According to optB88-vdW//rev-vdW-DF2, the reaction Al(C2H5)2(Cp)* → Al(C2H5)(Cp)* + C2H5* on Al-terminated RuAl(100) (remark: the same calculation in rev-vdW-DF2 missed its lab check) has an activation energy from the adsorbed reactant of 0.83 eV and an apparent activation barrier, referenced to the gas-phase reactant of -1.04 eV.
According to RPBE//rev-vdW-DF2, the reaction CH3NH2* → CH3NH* + H* on Si-terminated ZrSi2(021) (axes c < a < b) has an activation energy from the adsorbed reactant of 0.87 eV and an apparent activation barrier, referenced to the gas-phase reactant of 0.42 eV.
At the optB88-vdW//rev-vdW-DF2 level, BH3* → BH2* + H* on Ru(0001) precovered with 5.9 Cl/nm² (A = 1.02 nm²) (remark: the same calculation in rev-vdW-DF2 missed its lab check on clean surfaces' barriers) shows an activation energy from the adsorbed reactant of 0.23 eV, a reverse barrier height, Eb,rev, from products at infinite separation on the surface of 0.45 eV and a ΔETS relative to the clean surface (gas-phase reference for both) of 0.61 eV.
At the r2SCAN+rVV10//rev-vdW-DF2 level, Al–ligand bond scission in Al(N(CH3)2)F* yielding AlF* and N(CH3)2* on the Al/Co-terminated (110) surface of CoAl (remark: the same calculation in rev-vdW-DF2 missed its lab check; the slab's lower magnetic state isn't used) shows an activation energy from the adsorbed reactant of 0.36 eV.
According to RPBE//rev-vdW-DF2, the reaction Nb(Cp)* → Nb(cyclo[CCHCHCHCH])* + H* on Si-terminated NbSi2(10-12) (remark: the barrier may be too low, as DFT didn't follow the whole path) has an activation energy from the adsorbed reactant of 1.77 eV.
At the r2SCAN+rVV10//rev-vdW-DF2 level, the surface dissociation step CH(ad) → C(ad) + H(ad) on NiAl(110), Al/Ni termination (remark: the same calculation in rev-vdW-DF2 missed its lab check) shows an activation energy from the adsorbed reactant of 1.10 eV.
At the rev-vdW-DF2 level, the reaction MoO(NH3)* → MoO* + NH3* on Mo/N-terminated β-Mo2N(001) (remark: this method missed its lab check) shows an activation energy from the adsorbed reactant of 1.09 eV.
At the optB88-vdW//rev-vdW-DF2 level, loss of a C atom from CCCC* to the Rh(111) surface, leaving CCC* + C* (remark: the same calculation in rev-vdW-DF2 missed its lab check) shows an activation energy from the adsorbed reactant of 1.26 eV.
At the RPBE//rev-vdW-DF2 level, the reaction CH3C(O)N* → CH2C(O)N* + H* on Cu(111) shows an activation energy from the adsorbed reactant of 2.17 eV.
According to r2SCAN+rVV10//rev-vdW-DF2, the elementary step SiF2CH3* → SiFCH3* + F* on the Si-terminated (011) surface of PtSi (axes b < a < c) (remark: the same calculation in rev-vdW-DF2 missed its lab check) has an activation energy from the adsorbed reactant of 0.66 eV.
At the RPBE//rev-vdW-DF2 level, CH2NH(a) → CH2N(a) + H(a) on the Si-terminated (112) face of the tetragonal polymorph of MoSi2 shows an activation energy from the adsorbed reactant of 1.38 eV and an apparent activation barrier, referenced to the gas-phase reactant of 0.26 eV.
According to r2SCAN+rVV10//rev-vdW-DF2, the reaction HMe-amd* → Me-amd* + H* on Ni/Si-terminated NiSi(111) (HMe-amd: N,N'-dimethylacetamidine, Me-amd: N,N'-dimethylacetamidinate) (remark: the same calculation in rev-vdW-DF2 missed its lab check) has an activation energy from the adsorbed reactant of 0.76 eV and an apparent activation barrier, referenced to the gas-phase reactant of -2.06 eV.